First-principles data

With PBEsol, we obtain for SiGe3O8 (C2) a hole eff. mass (directional harmonic avg.) of 2.815 mₑ.

Calculations on h-boron nitride (P63/mmc) (+2% biaxial strain in the (0001) plane, other dimensions held) with rVV10 (remark: doubtful) yield a hole eff. mass (directional harmonic avg.) of 0.986 mₑ.